1. MgGaAlO4 in Imma, (120) surface: r2SCAN surface energy 1.48 J m⁻²
2. rhombohedral nickel(III) oxide (Ni₂O₃) in R3̄c, (0001) face: r2SCAN surface energy 0.90 J m⁻²
3. orthorhombic CaLa₃Rh₄O₁₄ (010) surface in Pmna: r2SCAN surface energy 1.21 J m⁻²
4. orthorhombic CsLaCuTe₃ (130) surface in Cmcm: r2SCAN+rVV10 surface energy 0.35 J m⁻²
5. monoclinic LiHgTiNbO₆ (011) surface in Pc: r2SCAN surface energy 0.90 J m⁻²
6. monoclinic YSb₃Se₆ (100) surface in P2₁/m: r2SCAN surface energy 0.14 J m⁻²
7. rhombohedral KNa₂AlF₆ (0001) surface in R3: r2SCAN (remark: perhaps lowered by a distortion) surface energy 0.54 J m⁻²
8. monoclinic Cu₃AlGeS₅ (102̄) surface in P2₁: r2SCAN (remark: may be polar) surface energy 0.44 J m⁻²
9. rhombohedral MoAs₂Te₂ (011̄2) surface in R3m: r2SCAN+rVV10 (remark: may be polar) surface energy 0.82 J m⁻²
10. monoclinic copper antimony disulfide (CuSbS₂) in C2/c, (101) face: r2SCAN+rVV10 surface energy 0.41 J m⁻²
11. monoclinic GeSiF₆ (201̄) surface in C2/c: r2SCAN+rVV10 surface energy 0.43 J m⁻²
12. orthorhombic cobalt ditelluride (101) surface: r2SCAN surface energy 0.39 J m⁻²